DFT results

RPBE//rev-vdW-DF2 predicts that the reaction HN(CH3)2* → N(CH3)2* + H* on Ru(0001) has an E_a from the adsorbed reactant of 1.21 eV and an apparent activation energy relative to the gas-phase reactant of 0.77 eV.

optB88-vdW//rev-vdW-DF2 predicts that RhI3* ⟶ RhI2* + I* at the Si-terminated (011) facet of RhSi (MnP structure type, lattice constants b < a < c) (remark: the same calculation in rev-vdW-DF2 missed its lab check) has an E_a from the adsorbed reactant of 0.11 eV and an apparent activation energy relative to the gas-phase reactant of -4.94 eV.

RPBE//rev-vdW-DF2 predicts that scission of surface-bound CCN into surface-bound CN and a carbon adatom on Rh(211) has an E_a from the adsorbed reactant of 0.85 eV.

r2SCAN+rVV10//rev-vdW-DF2 gives CH2NH(ads) → CH2(ads) + NH(ads) on ScSi(010) (Sc/Si termination, cell axes c < a < b) (remark: the same calculation in rev-vdW-DF2 missed its lab check; the program warned about an electronic state) an E_a from the adsorbed reactant of 1.58 eV and an apparent activation energy relative to the gas-phase reactant of -0.30 eV.

optB88-vdW//rev-vdW-DF2 predicts that the reaction SiHCH3* → CH3* + SiH* on Si-terminated PtSi(011) (axes b < a < c) (remark: the same calculation in rev-vdW-DF2 missed its lab check; a stray imaginary mode, so a lower structure may lie near) has an E_a from the adsorbed reactant of 1.11 eV.

r2SCAN+rVV10//rev-vdW-DF2 predicts that the reaction Ir(CH2CHCHCH2)(Cp)* → Ir(CH2CHCHCH2)* + (Cp)* on Ir(111) (remark: the same calculation in rev-vdW-DF2 missed its lab check; the saddle is mainly another motion than the bond's breaking) has an E_a from the adsorbed reactant of 0.62 eV and an apparent activation energy relative to the gas-phase reactant of -0.71 eV.

optB88-vdW//rev-vdW-DF2 predicts that SiCl3N(CH3)2* → SiCl2N(CH3)2* + Cl* on the Si-terminated tetragonal WSi2(112) surface (remark: the same calculation in rev-vdW-DF2 missed its lab check) has an E_a from the adsorbed reactant of 0.70 eV and an apparent activation energy relative to the gas-phase reactant of -0.35 eV.

r2SCAN+rVV10//rev-vdW-DF2 gives MoO2(CH3)Br* dissociation into MoO2Br* and CH3* on Mo(110) (remark: the same calculation in rev-vdW-DF2 missed its lab check) an E_a from the adsorbed reactant of 0.36 eV.

rev-vdW-DF2 gives H loss from CH3CHC* to give CH2CHC* and H* on the Si-terminated (210) facet of HfSi (axis convention b < c < a) (remark: this method missed its lab check) an E_a from the adsorbed reactant of 0.57 eV.

r2SCAN+rVV10//rev-vdW-DF2 gives H loss from SiHI2* to give SiI2* and H* on Si-terminated C49-TiSi2(021) (a axis shortest, b axis longest) (remark: the same calculation in rev-vdW-DF2 missed its lab check; the surface itself rearranges; a lower path, on which other bonds change too, may exist) an E_a from the adsorbed reactant of 0.57 eV.

optB88-vdW//rev-vdW-DF2 gives TiNCl2* dissociation into TiCl2* and N* on the N/Ti-terminated TiN(100) surface (remark: the same calculation in rev-vdW-DF2 missed its lab check) an E_a from the adsorbed reactant of 2.93 eV.

optB88-vdW//rev-vdW-DF2 gives the reaction AlH3(N(CH3)3)* → AlH3* + N(CH3)3* on Al-terminated θ-CuAl2(001) precovered with 15.7 Al per nm² (surface cell area 1.46 nm²) (remark: the same calculation in rev-vdW-DF2 missed its lab check on clean surfaces' barriers; the barrier may be too high, as the path starts above the reactants' lowest state; only an estimate, as no saddle converged) an E_a from the adsorbed reactant of 0.87 eV, an apparent activation energy relative to the gas-phase reactant of -0.25 eV and a transition-state energy relative to that on the clean surface, both referenced to the gas phase of 0.67 eV.

r2SCAN+rVV10//rev-vdW-DF2 gives the cleavage of the Al–N(CH3)2 bond in Al(N(CH3)2)(acac)* to form Al(acac)* and N(CH3)2* on Al/Sc-terminated Al3Sc(111) (acac: acetylacetonate) (remark: the same calculation in rev-vdW-DF2 missed its lab check) an E_a from the adsorbed reactant of 1.08 eV.

optB88-vdW//rev-vdW-DF2 gives NH* → H* + N* on Si-terminated CoSi2(111) (remark: the same calculation in rev-vdW-DF2 missed its lab check) an E_a from the adsorbed reactant of 1.69 eV.

rev-vdW-DF2 predicts that CH3CHCH2* → CH3CHCH* + H* on the Si-terminated tetragonal MoSi2(112) surface (remark: this method missed its lab check; the surface itself rearranges) has an E_a from the adsorbed reactant of 1.18 eV and an apparent activation energy relative to the gas-phase reactant of -0.08 eV.

optB88-vdW//rev-vdW-DF2 predicts that the reaction Hacac* → acac* + H* on Co(0001) (Hacac: acetylacetone (enol), acac: acetylacetonate) (remark: the same calculation in rev-vdW-DF2 missed its lab check) has an E_a from the adsorbed reactant of 0.74 eV and an apparent activation energy relative to the gas-phase reactant of -0.39 eV.